Simulation summary

compound & symmetry & case & functional & remark & result \\
\hline
Cu$_{2}$CdGeTe$_{2}$Se$_{2}$ & No. 5 & - & PET-OMAD-S (machine-learned potential) & - & bulk modulus 56 GPa \\
CsCdBi & No. 129 & +5.4% shear, axes [100] and [001] & r²SCAN & without LO-TO splitting & maximum zone-center phonon frequency (no LO-TO splitting) 121 cm^-1 \\
Hf3Sn & P63/mmc & - & GGA-PBEsol & - & lowest optical-branch frequency at the BZ center (negative for an imaginary mode) 48.93 cm^-1 \\
Ni$_{2}$SiO$_{4}$ (dinickel orthosilicate) & No. 227 & +3% biaxial strain parallel to (111) & rigid-ion Morse (force field) & - & lowest optical-branch frequency at the BZ center (negative for an imaginary mode) 136.1 cm^-1 \\
KrH2 & P42/mnm & - & BEEF-vdW & - & lowest optical-branch frequency at the BZ center (negative for an imaginary mode) -77.62 cm^-1 \\
ScIrSn & No. 216 & - & GGA-PBEsol & - & Debye characteristic temperature from elastic data 244.3 K \\
Mg4STe3 & Amm2 & - & LDA & - & formation enthalpy -0.97 eV/atom \\
Sn4SSe2Te & R3m & - & HSE & - & average electron effective mass 0.19 mₑ \\
ordered Ba$_{0.25}$Sr$_{0.75}$Si$_{0.25}$Ge$_{0.75}$ & No. 25 & - & r2SCAN+SOC & - & volume 29.6 A^3/atom \\
LaRuIrGa$_{2}$ & No. 119 & - & PET-OMat-S (machine-learned potential) & - & formation enthalpy -0.59 eV/atom \\
LaCo2GeSi & I4mm & - & AM05 & - & volume 16.0 A^3/atom \\
Cs2TeCl4I2 & I4/mmm & - & HSE & - & calculated bandgap 2.32 eV \\